First-principles data

orthorhombic yttrium gallium hafnium nitride Y₂GaHf₃N₃ (130) (Cmcm)
functional: r2SCAN meta-GGA
WF: 3.31 eV

orthorhombic cesium zinc selenide Cs₄ZnSe₃ (101) (Pnma)
functional: r2SCAN+rVV10
specific surface energy: 0.26 J m-2

orthorhombic Ba-Sc-Ru compound BaSc₄Ru₄ (Pmmn)
functional: r2SCAN meta-GGA
ΔE_f: -0.34 eV/atom

tetragonal ordered VSiSb₀.₂₅As₀.₇₅ (P4mm)
functional: revTPSS
total magnetic moment per atom: 0.00 Bohr magnetons per atom

tetragonal Pt-Zn-Al compound Pt₂ZnAl (112) (I4/mmm)
functional: r2SCAN+rVV10
WF: 5.00 eV

Rb4SrO2(O2) (Cccm)
functional: HSE06 hybrid DFT
total magnetic moment per atom: 0.00 Bohr magnetons per atom

tetragonal Nb-Cu-Ag compound NbCuAg (001) (P4/nmm)
functional: RPBE
DFT-RPBE adsorption energy E_ads of O: 2.13 eV

orthorhombic iron molybdenum oxide Fe₂Mo₃O₁₂ (Pbcn)
functional: r2SCAN meta-GGA
total magnetic moment per atom: 0.00 Bohr magnetons per atom

monoclinic Rh₄GeSbAs₂ (001) (Pm)
functional: r2SCAN meta-GGA
H₂ adsorption energy ΔE_ads in the molecular state from r2SCAN: -0.11 eV

monoclinic manganese chromium oxide MnCr₃O₆ (P2₁)
functional: r2SCAN meta-GGA
bulk modulus K: 224 GPa

tetragonal ordered In₂Se₂.₅S₀.₅ (I4̄m2), point defect Cuᵢ
functional: r2SCAN+rVV10
remark: may include the filling of a band
binding energy of a single interstitial Cu atom: 0.44 eV

monoclinic strontium tungsten oxide Sr₃WO₆ (101̄) (Cc)
functional: r2SCAN meta-GGA
specific surface energy: 1.02 J m-2

rhombohedral zinc tin phosphide ZnSnP₂ (011̄5) (R3m)
functional: r2SCAN+rVV10
specific surface energy: 0.89 J m-2

orthorhombic tantalum carbide Ta₁₅C₁₃ (Immm)
functional: r2SCAN meta-GGA
cell volume per atom: 11.7 A^3/atom

orthorhombic manganese arsenide MnAs₂ (Pnnm)
functional: r2SCAN meta-GGA
bulk modulus K: 72 GPa

tetragonal BeGeAs₂ (001) (P4₁2₁2)
functional: r2SCAN meta-GGA
specific surface energy: 0.70 J m-2

CuAlF4 (P21/c)
functional: HSE06 hybrid DFT
calculated direct band gap: 3.93 eV
density: 3.42 g/cm3
decomposition energy (negative if stable): 82 meV atom⁻¹

Cd2Be3Se4S (P1)
functional: HSE06 hybrid DFT
calculated bandgap energy: 3.26 eV

orthorhombic cesium platinum telluride CsPt₆Te₂ (Fmmm)
functional: r2SCAN+rVV10
density: 12.71 g/cm3
decomposition energy (negative if stable): 89 meV atom⁻¹
cohesive energy of the solid: 5.00 eV/atom
D(E_F): 0.41 per eV per atom

trigonal lead magnesium chloride Pb₂MgCl₆ (P3̄)
functional: HSE06 hybrid DFT
calculated bandgap energy: 4.83 eV

tetragonal aluminum tantalum oxide AlTaO₄ (P4̄2₁m)
functional: r2SCAN meta-GGA
density: 7.30 g/cm3
decomposition energy (negative if stable): 37 meV atom⁻¹
cohesive energy of the solid: 6.99 eV/atom
measured: AlTaO4 (alumotantite, Pbcn): density 7.47 g/cm³

Ba5W4O15 (P63/mmc)
functional: r2SCAN meta-GGA
ΔE_f: -2.76 eV/atom

monoclinic KGe₅P₇ (P2/m)
functional: r2SCAN+rVV10
total magnetic moment per atom: 0.00 Bohr magnetons per atom

eta-Zr₃V₃N
functional: r2SCAN meta-GGA
cell volume per atom: 16.1 A^3/atom